Simulation summary

Within r²SCAN, the (001) surface of CuMnTiS4 in Imma (remark: on the second side of (001), N next to Ti, H to S) is found to have a ΔE‡_diss(NH3*, r²SCAN) of 1.45 eV, a ΔE‡_diss from NH3(g) (r²SCAN) of 0.35 eV, a DFT-r2SCAN energy of side-by-side NH3 dissociation products of 0.01 eV and a r2SCAN TS energy for NH3 dissociation relative to the gas-phase molecule and clean surface of 0.347 eV. a (11-22)-oriented Th5Pb4 surface in P6_3/mcm was studied in r²SCAN (remark: on (11−22), next to Th), where its ΔE‡_diss(NH3*, r²SCAN) equals 0.66 eV, its r2SCAN TS energy for NH3 dissociation relative to the gas-phase molecule and clean surface equals -0.4 eV and its DFT-r2SCAN energy of side-by-side NH3 dissociation products equals -2.54 eV. Within r²SCAN, a (001)-oriented BaAl2Si2 surface in Pnma (remark: on (001), N next to Al, H to Si) is found to have a ΔE‡_diss(NH3*, r²SCAN) of 0.79 eV, a ΔE‡_diss from NH3(g) (r²SCAN) of 0.11 eV and a r2SCAN TS energy for NH3 dissociation relative to the gas-phase molecule and clean surface of 0.11 eV. a (10-12)-oriented CaHf2P3 surface in P-3m1 was studied in r²SCAN (remark: on (10−12), N next to Hf, H to Hf and P), where its ΔE‡_diss(NH3*, r²SCAN) equals 1.40 eV, its ΔE‡_diss from NH3(g) (r²SCAN) equals 0.25 eV and its r2SCAN TS energy for NH3 dissociation relative to the gas-phase molecule and clean surface equals 0.248 eV. a (001)-oriented SrCoSi surface in P4/nmm was studied in r²SCAN (remark: on (001), N next to Sr, H to Si and Sr), where its ΔE‡_diss(NH3*, r²SCAN) equals 0.89 eV, its ΔE‡_diss from NH3(g) (r²SCAN) equals 0.31 eV, its DFT-r2SCAN energy of side-by-side NH3 dissociation products equals -1.21 eV and its r2SCAN TS energy for NH3 dissociation relative to the gas-phase molecule and clean surface equals 0.308 eV.